DFT results

[r2SCAN+rVV10//rev-vdW-DF2] N2 dissociation (N2* → 2 N*) on Ru(10-15) with 8.9 preadsorbed NH per nm², surface cell area 1.35 nm² (remark: the same calculation in rev-vdW-DF2 missed its lab check on clean surfaces' barriers; the barrier may be too high, as the path starts above the reactants' lowest state): barrier height from the adsorbed reactant to the transition state = 1.00 eV, TS energy vs. gas-phase reactant = 0.72 eV, transition-state energy relative to that on the clean surface, both referenced to the gas phase = 1.31 eV
[optB88-vdW//rev-vdW-DF2] the reaction Mo(N(CH3)2)4* → Mo(CH3NCH2)(N(CH3)2)3* + H* on Mo(321) precovered with 5.4 CH3 per nm², 1.67 nm² cell (remark: the same calculation in rev-vdW-DF2 missed its lab check on clean surfaces' barriers; the layer rearranges into a higher form than its reference, and a lower one may exist; the search may have missed a lower arrangement of the layer): barrier height from the adsorbed reactant to the transition state = 0.72 eV, TS energy vs. gas-phase reactant = -1.51 eV, transition-state energy relative to that on the clean surface, both referenced to the gas phase = 2.23 eV
[r2SCAN+rVV10//rev-vdW-DF2] elementary step CH3CCHC(CH3)O* → CH3C(O)CHCCH2* + H* on the Al/Cu-terminated η2-CuAl(001) surface, with cell axes ordered b < c < a (remark: the same calculation in rev-vdW-DF2 missed its lab check): barrier height from the adsorbed reactant to the transition state = 0.75 eV
[RPBE//rev-vdW-DF2] reaction Co(tmeda)Cl2* → CoCl2* + tmeda* on Si-terminated CoSi2(111) precovered with 8.1 Cl per nm², 1.49 nm² cell, tmeda: tetramethylethylenediamine (remark: the surface itself rearranges; only an estimate, as no saddle converged): barrier height from the adsorbed reactant to the transition state = 1.65 eV, TS energy vs. gas-phase reactant = 1.53 eV
[RPBE//rev-vdW-DF2] reaction Rh(Me-amd)(CO)2* → Rh(CH3NC(CH3)NCH2)(CO)2* + H* on Rh(111) precovered with 10.2 H per nm², 1.57 nm² cell, Me-amd: N,N'-dimethylacetamidinate (remark: a ligand is bound by another atom than usual): barrier height from the adsorbed reactant to the transition state = 0.50 eV
[RPBE//rev-vdW-DF2] the reaction WOF4* → WOF3* + F* on Si-terminated tetragonal WSi2(112) precovered with 18.5 W per nm², 1.24 nm² cell (remark: an adsorbed state may be short-lived; it may split as it lands; the layer is metastable; only an estimate, as no saddle converged; the top lies below the separated reactants or products): barrier height from the adsorbed reactant to the transition state = -0.01 eV
[RPBE//rev-vdW-DF2] CH2OH–H bond-breaking step CH3OH* → CH2OH* + H* on Al-terminated D023-ZrAl3(110): barrier height from the adsorbed reactant to the transition state = 1.71 eV, TS energy vs. gas-phase reactant = 1.37 eV
[r2SCAN+rVV10//rev-vdW-DF2] reaction Mo((CH3)3CN)2(N(CH3)2)2* → Mo((CH3)3CN)2(CH3NCH2)(N(CH3)2)* + H* on Si-terminated tetragonal MoSi2(112) precovered with 4.8 Cl per nm², surface cell area 1.65 nm² (remark: the same calculation in rev-vdW-DF2 missed its lab check on clean surfaces' barriers; the surface itself rearranges; the layer rearranges into a higher form than its reference, and a lower one may exist): barrier height from the adsorbed reactant to the transition state = 1.73 eV
[rev-vdW-DF2] the reaction RuCl2(CO)3* → RuCl2(CO)2* + CO* on Al-terminated RuAl(100) precovered with 5.6 CH3 per nm², 1.07 nm² cell (remark: this method missed its lab check on clean surfaces' barriers; the layer rearranges into a higher form than its reference, and a lower one may exist): barrier height from the adsorbed reactant to the transition state = 1.04 eV
[RPBE//rev-vdW-DF2] reaction H2* → 2 H* on Si-terminated Mo3Si(110) precovered with 8.9 Cl per nm², surface cell area 1.35 nm² (remark: the saddle has no imaginary mode on a rigid slab; the saddle is mainly another motion than the bond's breaking): barrier height from the adsorbed reactant to the transition state = 0.74 eV, activation energy of the reverse reaction from the separately adsorbed products = 0.97 eV, TS energy vs. gas-phase reactant = 0.75 eV
[rev-vdW-DF2] the reaction CH3CHCHC* → CH2CHCHC* + H* on Co(0001) (remark: this method missed its lab check): barrier height from the adsorbed reactant to the transition state = 0.37 eV
[RPBE//rev-vdW-DF2] *Al(CH2CHCH2)(C2H5)2 → *Al(C2H5)2 + *CH2CHCH2 on the Al-terminated (10-11) facet of Ni2Al3: barrier height from the adsorbed reactant to the transition state = 0.00 eV, TS energy vs. gas-phase reactant = -0.99 eV
[optB88-vdW//rev-vdW-DF2] reaction Ti(N(CH3)2)2* → Ti(CH3NCH2)(N(CH3)2)* + H* on Si/Ti-terminated Ti5Si3(0001) (remark: the same calculation in rev-vdW-DF2 missed its lab check; the program warned about an electronic state): barrier height from the adsorbed reactant to the transition state = 0.04 eV
[r2SCAN+rVV10//rev-vdW-DF2] the reaction N2H4* → 2 NH2* on Ir(211) precovered with 12.8 F per nm², 1.09 nm² cell (remark: the same calculation in rev-vdW-DF2 missed its lab check on clean surfaces' barriers; the layer rearranges into a higher form than its reference, and a lower one may exist): barrier height from the adsorbed reactant to the transition state = 1.55 eV, activation energy of the reverse reaction from the separately adsorbed products = 2.00 eV, transition-state energy relative to that on the clean surface, both referenced to the gas phase = -0.12 eV
[optB88-vdW//rev-vdW-DF2] reaction Al(CH3)3* → Al(CH3)2* + CH3* on Al-terminated γ-TiAl(110) precovered with 17.5 F per nm², surface cell area 1.37 nm² (remark: the same calculation in rev-vdW-DF2 missed its lab check on clean surfaces' barriers; the surface itself rearranges; an adsorbed state may be short-lived; the layer has a lower arrangement that the search missed; the barrier may be too high, as the path starts above the reactants' lowest state; the search may have missed a lower arrangement of the layer; may include a further rebuilding of the surface): barrier height from the adsorbed reactant to the transition state = 0.68 eV
[optB88-vdW//rev-vdW-DF2] the reaction CH3N(CH3)CH2CHN(CH3)CH3* → CH3N(CH3)CHCH2* + N(CH3)2* on Ni/Si-terminated NiSi(010) (axes b < a < c) (remark: the same calculation in rev-vdW-DF2 missed its lab check): barrier height from the adsorbed reactant to the transition state = 1.26 eV
[RPBE//rev-vdW-DF2] reaction NiCp(NO)* → Ni(Cp)* + NO* on Si-terminated NiSi2(111) precovered with 2.6 N(CH3)2 per nm², surface cell area 1.15 nm² (remark: the reactant is unbound in this method, so this means little): barrier height from the adsorbed reactant to the transition state = 0.42 eV
[rev-vdW-DF2] bond scission in adsorbed SiBr2Cl yielding SiBrCl* + Br* on the Si/Ti-terminated (131) plane of the C54 polymorph of TiSi2 (Miller indices for a < b < c) (remark: this method missed its lab check; the saddle is mainly another motion than the bond's breaking; further bonds break past the saddle): barrier height from the adsorbed reactant to the transition state = 0.50 eV
[rev-vdW-DF2] decomposition of adsorbed Ti(CH3)Cl3 to adsorbed Ti(CH3)Cl2 and adsorbed Cl on aluminum-terminated Al3Ti(110) with 17.1 preadsorbed aluminum atoms per square nanometer, surface cell area 1.4 nm² (remark: this method missed its lab check on clean surfaces' barriers; DFT didn't follow the whole path): barrier height from the adsorbed reactant to the transition state = 0.14 eV, TS energy vs. gas-phase reactant = -0.33 eV
[rev-vdW-DF2] the reaction TaI5* → TaI4* + I* on Si-terminated TaSi2(10-12) precovered with 11.8 Si per nm², 1.53 nm² cell (remark: this method missed its lab check on clean surfaces' barriers; an adsorbed state may be short-lived; the saddle has no imaginary mode on a rigid slab): barrier height from the adsorbed reactant to the transition state = 0.04 eV
[rev-vdW-DF2] reaction AlH3(N(CH3)3)* → AlH3* + N(CH3)3* on Al/Ni-terminated NiAl(110) precovered with 1.2 iPr-dad per nm², 1.64 nm² cell, iPr-dad: 1,4-diisopropyl-1,4-diazabutadiene (remark: this method missed its lab check on clean surfaces' barriers; the barrier may be too high, as the path starts above the reactants' lowest state): barrier height from the adsorbed reactant to the transition state = 0.93 eV, TS energy vs. gas-phase reactant = -0.85 eV
[RPBE//rev-vdW-DF2] reaction SiCH3* → CH3* + Si* on Co/Si-terminated CoSi(100) precovered with 6.8 N per nm², surface cell area 1.17 nm² (remark: the surface itself rearranges; the layer rearranges into a lower form than its reference; the layer has a lower arrangement that the search missed; counts from the reactant's rearranged layer; may include a further rebuilding of the surface): barrier height from the adsorbed reactant to the transition state = 1.14 eV
[r2SCAN+rVV10//rev-vdW-DF2] reaction Si(CH3)2(OCH(CH2N(CH3)2)(CH3))* → Si(CH3)(OCH(CH2N(CH3)2)(CH3))* + CH3* on Ni(111) (remark: the same calculation in rev-vdW-DF2 missed its lab check): barrier height from the adsorbed reactant to the transition state = 0.53 eV
[rev-vdW-DF2] reaction AlCpI* → Al(Cp)* + I* on Al/Cu-terminated θ-CuAl2(101) (remark: this method missed its lab check): barrier height from the adsorbed reactant to the transition state = 0.16 eV